Simulation summary

| crystal | symmetry | system | measured | functional | result |
|---|---|---|---|---|---|
| VSCl | P2₁/m | - | - | r2SCAN+rVV10 fit to orders | Curie-Weiss temperature by the fit to orders 1024 K; mean-field ordering temperature by the fit to orders 1027 K |
| CrV2O6 | P21 | - | - | r2SCAN+U fit to orders | Curie-Weiss temperature by the fit to orders 110 K |
| ZnMn₂O₄ | I4₁/amd | transition: Néel | Curie-Weiss temperature -537 K (spinel) | r2SCAN+U fit to orders | Curie-Weiss temperature by the fit to orders -186 K |
| Li₂CuFeRh₄O₉ | P6̄m2 | transition: Néel | - | r2SCAN+U fit to orders | Curie-Weiss temperature by the fit to orders -1865 K |
| CuCr₂S₃Br | R3̄m | - | - | r2SCAN+rVV10 fit to orders | Curie-Weiss temperature by the fit to orders 143 K |